Co on Ga's site in InGaZnO4 (space group P2/m) (with its cations ordered, net spin 4 μB at charge 0 and 3 μB at charge -1) was studied in DD-r²SCAN, where its mass-weighted displacement ΔQ between the charge states (0/-1) equals 2.36 amu^½ Å and its largest displacement of an atom between the charge states (0/-1) equals 0.17 Å.

Within transition-state theory on r²SCAN+rVV10, the reaction O-H* + MoOCl4 → O-MoOCl3* + HCl at a full inhibitor layer of ethanol (bound by EtOH + OH* → C2H5O* + H2O; 3.4 per nm²), less one molecule per cell, on a-SiO2 with a surface OH coverage of 4.1 per nm² (10 Pa gas pressure, 1.45 nm² cell) (remark: not checked against measurements; an unconfirmed saddle; one patch of a glass that a learned potential made; the slab has a lower form; with estimated vibrations) is found to have a Arrhenius activation energy of the reaction from the adsorbed state (400 °C) of 0.84 eV, a log10 of the prefactor of the reaction from the adsorbed state in s⁻¹ (400 °C) of 13.2, a log10 of the rate constant of the reaction from the adsorbed state in s⁻¹ (400 °C) of 6.9, a log10 of the reverse rate constant in s⁻¹ (400 °C) of 10.9 and a log10 of the reaction probability per collision (400 °C) of -3.7.

Within optB88-vdW//r²SCAN+rVV10, the reaction C2H3O2* + H2 → AcOH + H* at a full inhibitor layer of acetic acid (bound by AcOH + OH* → C2H3O2* + H2O; 6.7 per nm²) on a-HfO2 with a surface OH coverage of 6.7 per nm² (1.19 nm² supercell) (remark: r2SCAN+rVV10 missed its lab check on layers' densities and losses; one patch of a glass that a learned potential made) is found to have a reaction energy (from the separated reactants to the adsorbed products) of 1.78 eV, a reaction energy (from the separated reactants to the separated products) of 2.53 eV and a desorption energy of the gaseous product of 0.75 eV.

Within r²SCAN+rVV10, the reaction HfCpCl3 → Hf(C5H5)Cl2* + Cl* (HfCpCl3 = trichloro(cyclopentadienyl)hafnium) at a full inhibitor layer of acetylacetone (enol) (bound by Hacac → C5H7O2* + ½ H2; 2.5 per nm²), less one molecule per cell, on Ru(0001) (clean surface) (1.57 nm² supercell) (remark: not checked against measurements; an unconfirmed saddle; the inhibitors move aside, over an unknown barrier) is found to have a transition-state energy (relative to the separated reactants) of -1.03 eV, an activation barrier (from the adsorbed state) of 0.35 eV and a shift of the transition-state energy by the inhibitor (inhibited less uninhibited surface, each at its best site) of 1.85 eV.

Ta_5 on unpassivated Si(100) p(2×2) (buckled-dimer reconstruction) (minimum-energy configuration found, non-reacted with the surface) was studied in PBEsol (remark: the same calculation in r2SCAN+rVV10 missed its lab check; may include a change of the surface itself; an atom lies within the surface; a larger cell may hold a lower, longer shape; rests on an intact structure that is metastable against reacting with the surface), where its binding energy per atom against isolated adatoms (positive if bound) equals 0.30 eV and its energy to detach one atom as an isolated adatom equals 0.09 eV.

bulk polar orthorhombic (Pca21) Hf0.5Zr0.5O2 was studied in r²SCAN+rVV10 (remark: not checked against measurements), where its volume per cation equals 33.46 Å³ and its energy relative to the bulk monoclinic (P21/c) phase equals 38.7 meV per cation.